We ran r2SCAN on the point defect Zn(Cd) in CdHgS2 (P-4m2) (1 out of 8) and found that its substitution energy is -0.3 eV.